Calculations on a lone Mo adatom at a square-microfaceted A step on Pd(111) with GGA-PBEsol (remark: the same calculation in r2SCAN+rVV10 missed its lab check on barriers; the adatom is metastable, as it's lower once it enters or rearranges the surface; functionals disagree on its spin) yield a diffusion barrier for hops on the terrace above the step of 0.058 eV, a ledge diffusion barrier, hopping at the foot of the step of 0.883 eV, an activation energy for hopping down over the step edge, starting at the upper edge of 1.259 eV, an EES (hopping), descent saddle relative to terrace saddle of 1.202 eV, a step-edge exchange barrier for downward transport, referenced to the adatom at the upper edge of 0.296 eV and an ES barrier for descent by exchange, E_saddle(step) − E_saddle(terrace) of 0.239 eV.
With r²SCAN + T-matrix and Boltzmann transport, we obtain for Fe on Si's site in 3C-SiC (F-43m) (charge +2, 2 unpaired electrons, no free-carrier scattering, 1e20 defects/cm³) (remark: this method missed its lab check on dopants that give free carriers; the defect's scattering is probably a little low; leaves out scattering by the defect's spin or reorientation) a mean phonon-defect scattering rate τ⁻¹ at 2 THz from the force-constant perturbation VK alone of 0.11 ns⁻¹, a mean phonon-defect scattering rate τ⁻¹ at 3 THz from the force-constant perturbation VK alone of 0.57 ns⁻¹, a mean phonon-defect scattering rate τ⁻¹ at 4 THz from the force-constant perturbation VK alone of 1.8 ns⁻¹, a mean phonon-defect scattering rate τ⁻¹ at 6 THz from the force-constant perturbation VK alone of 8.4 ns⁻¹, a mean phonon-defect scattering rate τ⁻¹ at 8 THz from the force-constant perturbation VK alone of 34 ns⁻¹ and a mean phonon-defect scattering rate τ⁻¹ at 12 THz from the force-constant perturbation VK alone of 60 ns⁻¹.
With HSE06 on r²SCAN geometries, we obtain for an In atom (bonded to 5 O at 2.03 to 2.59 Å) in a-InGaZnO (In:Ga:Zn = 3:1:1) (quenched structure 8, no defects) (remark: such values missed their lab check, which had only other elements; a learned potential made the glass) a ¹¹⁵In nuclear quadrupole coupling constant (C_Q) of 262 MHz.
With rev-vdW-DF2 with HSE06 band edges, we obtain for S on As's site in Ga7AlAs8 (F-43m) (an ordered alloy, on the 16e site with 1 Al + 3 Ga neighbours at a mean 2.45 Å, with the pure elements as reservoirs) (remark: not checked against measurements) a formation energy (EF = Eg/2) of -0.35 eV and a most stable charge state with the Fermi level at midgap of 1 e.
With HSE06-D3(BJ)//r²SCAN+rVV10, we obtain for the reaction OH* + EtOH → OEt* + H2O (surface group's replacement) on hydroxylated anatase TiO2(001) (4.7 terminal OH nm⁻²) (A = 1.28 nm² per surface cell) (remark: not checked against measurements) an Ea (relative to the adsorbed state) of 0.57 eV, an apparent barrier referenced to separated reactants of -0.27 eV, a ΔE‡_rev (adsorbed products) of 0.19 eV and an overall energy barrier including desorption (largest rise from any state to a later one) of 0.59 eV.
Calculations on the recoil ejection of ZrF2 from the surface of fluorinated (001) surface of monoclinic ZrO2 with 7.5 bridging F per nm² (13.88 eV recoil along the outward surface normal applied to ZrF2 as a unit, bridging ligands included, 4 Zr-O and 2 F-Zr surface bonds, Zr 1.14 Å beneath the topmost atom, 1.07 nm² supercell, T = 0 K, single MD trajectory) with r²SCAN molecular dynamics yield an ejection angle from the surface normal as the ZrF2O clears the surface of 37 °, a tangential translational energy of the ZrF2O fragment as it breaks free of the surface of 0.66 eV, a kinetic part of the ZrF2O rovibrational energy at escape of 0.56 eV, a kinetic energy in the slab upon escape of the ZrF2O species of 2.40 eV and a maximum atomic displacement in the slab as the ZrF2O clears the surface of 0.69 angstrom.
With r²SCAN on r²SCAN+rVV10 geometries, we obtain for a Pca2_1 HfO2 (111) slab in vacuum (5 cation layers) (polarization along c, NH substituted for O on both surfaces, 4 per surface per 45 Å² cell) (remark: not checked against measurements; sensitive to the arrangement of H) a vacuum level of the positively polarized surface relative to the negatively polarized surface of -1.43 eV.
Calculations on a surface F atom (bonded to 2 Al; 0.1 Å below the adsorbate-free surface's top heavy atom) beside reacted HfCl4 (split into Cl3Hf (on F) and Cl (on Al)) on fluorinated α-Al2O3(1-102), with 8.2 terminal F and 8.2 bridging F per nm² (coverage 0.82 per nm²) with r²SCAN on r²SCAN+rVV10 geometries (remark: the surface is metastable, as it has a lower form; other products may be lower) yield a Bader charge on F in the ground state of -0.86 e and a net Bader charge of the core-ionized fluorine atom, core-hole charge included of -0.04 e.